amorphous HfO2 with 6.7 F per nm², reaction F* + Hf(NEtMe)4 → NEtMe* + HfF(NEtMe)3 (Hf(NEtMe)4 = tetrakis(ethylmethylamido)hafnium), 1.19 nm² cell by r2SCAN+rVV10 (remark: crowded by its periodic images; one patch of a glass that a learned potential made; the slab has a lower form) → Bader partial charge on the reacting F atom in the transition-state structure -0.78 e, Bader partial charge on the reacting N atom in the transition-state structure -1.24 e